DFT results

## CaAl2Si2O8 in No. 4
r2SCAN meta-GGA results
ρ: 2.78 g cm⁻³
energy above the convex hull of competing phases: 59 meV/atom
cohesive energy: 6.37 eV atom⁻¹
experiment: density = 2.7 g/cm³ (svyatoslavite, monoclinic)

## BaAu2Ge2 in No. 139
DFT (PBE) results
ρ: 9.57 g cm⁻³
energy above the convex hull of competing phases: 8 meV/atom
cohesive energy: 3.60 eV atom⁻¹
density of states at the Fermi level: 0.38 per eV per atom

## RhPd8Pb in No. 83
DFT (PBE) results
ρ: 12.10 g cm⁻³
energy above the convex hull of competing phases: 46 meV/atom
cohesive energy: 3.90 eV atom⁻¹
density of states at the Fermi level: 1.25 per eV per atom

## CsHgIn2Sb3 in P42/mmc
r²SCAN+rVV10 results
ρ: 5.91 g cm⁻³
energy above the convex hull of competing phases: 55 meV/atom
cohesive energy: 2.44 eV atom⁻¹
density of states at the Fermi level: 0.06 per eV per atom